First-principles data

## LaCrO3 (Pnma), temperature: 300, mass of: La, mass: 45.0
Boltzmann equation in r2SCAN, with La's mass set to 45 results
mean width of the phonons, as a share of their frequency, at 300 K by the Boltzmann equation in r2SCAN, with one element's mass changed: 1.60 %
share of the lattice thermal conductivity that is tunnelling between modes at 300 K by the Boltzmann equation in r2SCAN, with one element's mass changed: 7.00 %
share of the heat-carrying phonons' scattering that is by four-phonon collisions at 300 K by the Boltzmann equation in r2SCAN, with one element's mass changed: 8.0 %
free path beyond which half of the heat is carried at 300 K by the Boltzmann equation in r2SCAN, with one element's mass changed: 26.4 nm

## ThOs4Sb12 (Im-3), temperature: 300, mass of: Th, mass: 45.0
Boltzmann equation in r2SCAN, with Th's mass set to 45 results
mean width of the phonons, as a share of their frequency, at 300 K by the Boltzmann equation in r2SCAN, with one element's mass changed: 7.87 %
share of the heat-carrying phonons' scattering that is by four-phonon collisions at 300 K by the Boltzmann equation in r2SCAN, with one element's mass changed: 17.3 %
free path beyond which half of the heat is carried at 300 K by the Boltzmann equation in r2SCAN, with one element's mass changed: 1.8 nm